With r2SCAN meta-GGA, we obtain for (100) cleavage with Ge replacing Si atoms at the fracture plane in cubic Si (Fd-3m, no. 227) (1.69 Ge per nm² or 1 per 4 primitive cells of the plane, neutral cell, cut between atomic planes 1.36 Å apart) (remark: on a k-mesh that may miss the band edges) a computed band-gap energy at an unrelaxed cleavage opening of 2.2 Å of 0.00 eV.
Calculations on an ordered alloy formed by replacing 1 out of every 8 Al atoms with Zn in AlN (P63mc, no. 186) (wurtzite structure, neutral Al7ZnN8 cell of symmetry P3m1, in shear on (10-10) along [-12-10], other stresses relaxed) with HSE06 on r2SCAN geometries (remark: on a coarse k-mesh that may miss the band edges) yield a band gap at the r2SCAN peak stress (highest occupied to lowest unoccupied level, zero if the solute adds carriers) of 0.00 eV.
With HSE06 hybrid DFT, we obtain for the (110) twin grain boundary in monoclinic HfO2 (remark: from thin grains and few k-points, so it can be tenths of an eV off; a lower structure may exist) a computed bandgap of 5.87 eV, an energy of the highest occupied state relative to the bulk valence-band top of 0.05 eV and a lowest empty level relative to the bulk CBM of 0.20 eV.
Calculations on free-standing monolayer 1T-SnSe2 with r2SCAN+rVV10 yield a computed bandgap of 1.10 eV.
Calculations on cubic C (Fd-3m, no. 227) (in tension along [221], other stresses relaxed) with r2SCAN meta-GGA (remark: on a k-mesh that may miss the band edges) yield a computed bandgap under a tensile strain of 0% of 4.36 eV, a computed bandgap under a tensile strain of 1% of 4.23 eV, a computed bandgap under a tensile strain of 2.5% of 4.01 eV, a computed bandgap under a tensile strain of 5% of 3.59 eV, a computed bandgap under a tensile strain of 7.5% of 3.08 eV and a computed bandgap under a tensile strain of 10% of 2.56 eV.
With HSE06 on r2SCAN geometries, we obtain for monoclinic Ga2O3 (C2/m, no. 12) (β-gallia-type structure, axes b < c < a, β = 104°, in tension along [001], other stresses relaxed) (remark: on a coarse k-mesh that may miss the band edges) an energy gap E_g at the strain of maximum r2SCAN stress of 3.90 eV.
With r2SCAN meta-GGA, we obtain for the Σ3 (441)/(225)[1-10] asymmetric tilt grain boundary in rock-salt MgO (remark: from thin grains and few k-points, so it can be tenths of an eV off; the two grains' band edges are offset, which narrows the gap) a computed bandgap of 3.45 eV.